Simulation summary

## iridium (Ir) in #225, freestanding 5.01 nm thick membrane with (100) surface orientation, made, 26-atomic-layer film with current flowing along [001] at 300 K
PBEsol on rescaled r2SCAN geometries results
remark: not checked against measurements
ballistic conductance per unit width for a Fermi level shift of -0.2 eV: 109 G₀/nm
ballistic conductance per unit width for a Fermi level shift of -0.1 eV: 110 G₀/nm
ballistic conductance per unit width for a Fermi level shift of +0.1 eV: 114 G₀/nm
ballistic conductance per unit width for a Fermi level shift of +0.2 eV: 116 G₀/nm